DFT results

Mo on the C site (Mo_C) in beta-silicon carbide (q = +2, Mo relaxed off-site, no electron–phonon scattering, defect density 1e20 cm⁻³) was studied in PBEsol (partly with r²SCAN force constants) + T-matrix and Boltzmann transport (remark: the same calculation in r2SCAN missed its lab check on dopants that give free carriers; the defect's scattering is probably a little low; may not be converged in the phonon mesh; from a small supercell, whose images affect the defect strongly), where its lattice thermal conductivity at 300 K (free paths limited by boundaries to 20 nm) equals 25.5 W/(m K), its lattice thermal conductivity at 300 K (free paths limited by boundaries to 100 nm) equals 47.4 W/(m K) and its lattice thermal conductivity at 300 K (free paths limited by boundaries to 1000 nm) equals 68.1 W/(m K).